First-principles data

compound  space group  method  formation energy [eV per atom]
C2H7BaO8P  P2_1/c, monoclinic  r²SCAN+rVV10  -1.50
Ga3CoMg2  Cmcm, orthorhombic  r2SCAN  -0.18
Fe2CuSr3O9  P-3m1, trigonal  r²SCAN+U  -2.02
hcp palladium  -  r2SCAN  0.03
GaPtCa2  P2_1/m, monoclinic  r2SCAN  -0.80
Ra6TeS5  C2/m  r²SCAN+rVV10  -2.21
Hf4C2TeS  P-6m2, hexagonal  r2SCAN  -1.20
Cu2NaO2  Pnma, orthorhombic  r2SCAN  -1.00
Hg3Fr2Te2  C2/m, monoclinic  r²SCAN+rVV10  -0.57
V2Zr  P6_3/mmc, hexagonal  r2SCAN  0.05
Ca2YRuO6  Pc  r2SCAN  -2.73
La2AgC2  C2/c  r2SCAN  -0.30
Y3ReO7  C2221  r2SCAN  -3.21
WLi6KO6  R-3m, rhombohedral  r²SCAN+U  -2.15
SnIn2Pt2RuY3  Amm2, orthorhombic  r2SCAN  -0.95
La2PdI2  R-3m  r²SCAN+rVV10  -1.28